DFT results

At the rigid-ion Morse (force field) level, Ba₃Ti₂ZrO₉ in No. 65 shows a cell volume per atom of 13 Å3/atom.